DFT results

r2SCAN+rVV10 gives a gain peak (mostly the antisymmetric C-H stretch of CH3 bonded to C) in the infrared difference spectrum (after less before, reacting groups only, field normal to the surface, 20 cm-1 line width) of the step O-H* + Si(nPr)Cl3 → O-Si(nPr)Cl2* + HCl on α-cristobalite SiO₂(101) surface with 4.9 single silanol groups per nm² (lateral cell size 1.6 nm²) (remark: such values missed their lab check in r2SCAN+rVV10; the product may have lower forms) a harmonic wavenumber of 3085 cm-1.

r²SCAN gives a hafnium-on-silicon substitution adjacent to a carbon-on-silicon substitution in β-N₄Si₃ (charge -1, C1 but nearly Cs symmetry, local vibrational mode: the only one, mainly a stretch of N-C) a harmonic wavenumber of 1267 cm-1, a harmonic wavenumber (¹³C in place of ¹²C at the defect's C) of 1240 cm-1 and a harmonic wavenumber (¹⁵N in place of ¹⁴N at an N 1.38 Å from the defect's C) of 1250 cm-1.

rev-vdW-DF2 gives the band of the antisymmetric C-H stretch of CH3 bonded to N (the lower in wavenumber of 2 such; 2 modes per cell) at the reacting site after the step SiMe3(NMe2) → SiMe3* + NMe2* on bare buckled-dimer Si(100)-p(2×2) surface (lateral cell size 1.2 nm²) (remark: the product may have lower forms) a harmonic wavenumber (intensity-weighted mean) of 2906 cm-1.

r²SCAN gives a silicon-on-hafnium substitution adjacent to a barium-on-hafnium substitution in monoclinic HfO₂ in #14 (charge -2, C1 symmetry, local vibrational mode: the highest of 2, mainly a stretch of O-Si) (remark: its lab check passed, but had no case like this) a harmonic wavenumber of 896 cm-1, a harmonic wavenumber (³⁰Si in place of ²⁸Si at the defect's Si) of 893 cm-1 and a harmonic wavenumber (¹⁸O in place of ¹⁶O at an O 1.67 Å from the defect's Si) of 859 cm-1.

HSE06 at r2SCAN's lattice gives a vacancy of O next to interstitial H in alpha-Al2O3 in R-3c (charge -3, C1 symmetry, local vibrational mode: the 2nd highest of 3) a harmonic wavenumber of 1505 cm-1.

PBEsol at r2SCAN's lattice gives S on As's site next to Si on As's site in zinc-blende GaAs in F-43m (charge 0, Cs symmetry, local vibrational mode: the 2nd highest of 3) a harmonic wavenumber (64-site cell, one k-point) of 395 cm-1.

HSE06 gives interstitial hydrogen adjacent to a silicon substitutional in diamond-cubic Ge in #227 (at the measured lattice, charge -1, C3v symmetry, local vibrational mode: the 2nd highest of 3, a bend or wag of H across its bond to Si, 2-fold degenerate) (remark: the cell may be too small) a harmonic wavenumber (64-site cell, one k-point) of 864 cm-1.

HSE06 at r2SCAN's lattice predicts that interstitial nitrogen in c-BN (charge -1, D2d symmetry, local vibrational mode: the 2nd highest of 2, degenerate) has a harmonic wavenumber of 1527 cm-1.